First-principles data

1. corundum (Al<sub>2</sub>O<sub>3</sub>), P dopant on an O site (PO): r²SCAN with HSE06 band edges (remark: further charges may be stable) unpaired electrons (charge +3) 0.00, unpaired electrons (charge +1) 0.00, unpaired electrons (charge 0) 1, unpaired electrons (charge -1) 0.00
2. ZnSnAsP (I2<sub>1</sub>2<sub>1</sub>2<sub>1</sub>), Sb dopant on a Sn site (SbSn): r²SCAN with HSE06 band edges unpaired electrons (charge +1) 0.00, unpaired electrons (charge 0) 1
3. ZnSiAsP (Cc), As vacancy (VAs): r²SCAN with HSE06 band edges unpaired electrons (charge +1) 0.00, unpaired electrons (charge 0) 1, unpaired electrons (charge -1) 0.00
4. CdSnAsP (I2<sub>1</sub>2<sub>1</sub>2<sub>1</sub>), P vacancy (VP): r²SCAN+rVV10 with HSE06 band edges unpaired electrons (charge 0) 1, unpaired electrons (charge -1) 0.00
5. ZnGa<sub>2</sub>O<sub>4</sub> (Imma), Ga vacancy (VGa), 4e Wyckoff site, (x, y, z) = (0, 0.25, 0.63): r²SCAN with HSE06 band edges unpaired electrons (charge -2) 1, unpaired electrons (charge -3) 0.00
6. RbBe<sub>2</sub>P<sub>3</sub>O<sub>10</sub> (C2/c), N dopant on an O site (NO), at (0.05, 0.27, 0.65), Wyckoff 8f: r²SCAN with HSE06 band edges unpaired electrons (charge +1) 0.00, unpaired electrons (charge 0) 1, unpaired electrons (charge -1) 0.00
7. Ba3Ir(CN)3 (P63/m), Ir vacancy: r²SCAN with HSE06 band edges (remark: further charges may be stable) unpaired electrons (charge +2) 1
8. ordered In<sub>0.5</sub>Ga<sub>1.5</sub>O<sub>3</sub> (P-1), Mg dopant on a Ga site (MgGa), Wyckoff position 2i (0.42, 0.69, 0.82): r²SCAN with HSE06 band edges unpaired electrons (charge +1) 0.00, unpaired electrons (charge 0) 1, unpaired electrons (charge -1) 0.00
9. YWN<sub>3</sub> (C2/c), W antisite on the Y site (WY), 4e Wyckoff site, (x, y, z) = (0, 0.09, 0.25): r²SCAN with HSE06 band edges unpaired electrons (charge +3) 0.00, unpaired electrons (charge +2) 1, unpaired electrons (charge +1) 2, unpaired electrons (charge 0) 3, unpaired electrons (charge -1) 2
10. double perovskite Ba2YSbO6 (Fm-3m), Mg on Y's site: r²SCAN with HSE06 band edges unpaired electrons (charge +2) 1, unpaired electrons (charge +1) 0.00, unpaired electrons (charge 0) 1, unpaired electrons (charge -1) 0.00
11. ordered Sr<sub>0.5</sub>Ca<sub>0.5</sub>O (I4<sub>1</sub>/amd), Li dopant on a Ca site (LiCa): r²SCAN with HSE06 band edges unpaired electrons (charge +1) 0.00, unpaired electrons (charge 0) 1, unpaired electrons (charge -1) 0.00
12. CaAl4O7 (C2/c), Al on Ca's site: r²SCAN with HSE06 band edges (remark: further charges may be stable) unpaired electrons (charge +1) 0.00, unpaired electrons (charge 0) 1
13. BaLa<sub>2</sub>O<sub>4</sub> (Pnma), N dopant on an O site (NO), 4c site (0.29, 0.25, 0.82): r²SCAN with HSE06 band edges unpaired electrons (charge +3) 2, unpaired electrons (charge +2) 1, unpaired electrons (charge +1) 0.00, unpaired electrons (charge 0) 1, unpaired electrons (charge -1) 0.00
14. rutile SnO<sub>2</sub> (P4<sub>2</sub>/mnm), Cr dopant on a Sn site (CrSn): r²SCAN with HSE06 band edges unpaired electrons (charge +1) 1, unpaired electrons (charge 0) 2, unpaired electrons (charge -1) 3
15. chalcopyrite CdSiAs2 (I-42d), Si vacancy: r²SCAN with HSE06 band edges (remark: further charges may be stable) unpaired electrons (charge +2) 0.00, unpaired electrons (charge 0) 0.00, unpaired electrons (charge -3) 1, unpaired electrons (charge -4) 0.00
16. K<sub>5</sub>AgO<sub>2</sub>S (P4/mmm), N dopant on an O site (NO): r²SCAN+rVV10 with HSE06 band edges unpaired electrons (charge +1) 2, unpaired electrons (charge 0) 1, unpaired electrons (charge -1) 0.00